DFT results

Task: estimate the r2SCAN meta-GGA result for TTCP (TTCP).
Answer: largest longitudinal e 0.19 C/m², largest longitudinal d 2.0 pC/N, largest shear d 4.9 pC/N, size of hydrostatic d 0.3 pC/N, largest longitudinal g 21.3 mV m/N and largest thickness coupling k2 0.2 %

Q: What does r2SCAN meta-GGA give for CuCo4AlSe8 (space group F-43m)?
A: The largest longitudinal e is 0.10 C/m², the largest longitudinal d is 0.8 pC/N, the largest shear d is 1.4 pC/N, the size of hydrostatic d is 0.0 pC/N, the largest longitudinal g is 5.6 mV m/N and the largest thickness coupling k2 is 0.0 %.

Task: estimate the r2SCAN meta-GGA result for YSiF7 (space group P21).
Answer: largest longitudinal e 0.61 C/m², largest longitudinal d 9.0 pC/N, largest shear d 8.8 pC/N, size of hydrostatic d 6.8 pC/N, largest longitudinal g 142 mV m/N and largest thickness coupling k2 6.5 %

Q: What does r2SCAN meta-GGA give for AgMg2InS4 (space group I-42m)?
A: The largest longitudinal e is 0.32 C/m², the largest longitudinal d is 6.1 pC/N, the largest shear d is 11.1 pC/N, the size of hydrostatic d is 0.0 pC/N, the largest longitudinal g is 88.6 mV m/N and the largest thickness coupling k2 is 1.6 %.

Q: What does r2SCAN+rVV10 and r2SCAN give for AuAsSe (space group Pca21)?
A: The largest longitudinal e is 0.24 C/m², the largest longitudinal d is 3.1 pC/N, the largest shear d is 7.6 pC/N, the size of hydrostatic d is 2.4 pC/N, the largest longitudinal g is 16.0 mV m/N and the largest thickness coupling k2 is 0.2 %.

Q: What does r2SCAN meta-GGA give for Cd2Si2AsP3 (space group C2)?
A: The largest longitudinal e is 0.14 C/m², the largest longitudinal d is 1.2 pC/N, the largest shear d is 3.2 pC/N, the size of hydrostatic d is 0.1 pC/N, the largest longitudinal g is 11.1 mV m/N and the largest thickness coupling k2 is 0.1 %.

Task: estimate the r2SCAN+U and HSE06 result for CaLaFeWO6 (space group P1).
Answer: largest longitudinal e 0.24 C/m², largest longitudinal d 2.7 pC/N, largest shear d 4.8 pC/N, size of hydrostatic d 1.0 pC/N, largest longitudinal g 11.9 mV m/N and largest thickness coupling k2 0.1 %

Q: What does r2SCAN meta-GGA give for ZnTa2O6 (zinc tantalate) (space group Imm2)?
A: The largest longitudinal e is 3.66 C/m², the largest longitudinal d is 24.5 pC/N, the largest shear d is 64.1 pC/N, the size of hydrostatic d is 1.3 pC/N, the largest longitudinal g is 35.8 mV m/N and the largest thickness coupling k2 is 6.2 %.

Q: What does r2SCAN meta-GGA give for K3Nb(O2)4 (potassium tetraperoxoniobate) (space group I-42m)?
A: The largest longitudinal e is 0.38 C/m², the largest longitudinal d is 12.5 pC/N, the size of hydrostatic d is 0.0 pC/N, the largest longitudinal g is 136 mV m/N and the largest clamped film e31f is 0.88 C/m².

Q: What does r2SCAN meta-GGA give for ordered ZnTe0.125Se0.875 (space group F-43m)?
A: The largest longitudinal e is 0.03 C/m², the largest longitudinal d is 0.3 pC/N, the largest shear d is 0.6 pC/N, the size of hydrostatic d is 0.0 pC/N, the largest longitudinal g is 4.0 mV m/N and the largest thickness coupling k2 is 0.0 %.

Q: What does r2SCAN meta-GGA give for SnSbF5 (space group Cc)?
A: The largest longitudinal e is 3.20 C/m², the largest longitudinal d is 53.2 pC/N, the largest shear d is 74.2 pC/N, the size of hydrostatic d is 34.3 pC/N, the largest longitudinal g is 386 mV m/N and the largest thickness coupling k2 is 26.7 %.

Q: What does r2SCAN meta-GGA give for Zn3BeO4 (space group I-42m)?
A: The largest longitudinal e is 0.85 C/m², the largest longitudinal d is 4.8 pC/N, the largest shear d is 8.5 pC/N, the size of hydrostatic d is 0.0 pC/N, the largest longitudinal g is 57.2 mV m/N and the largest thickness coupling k2 is 3.2 %.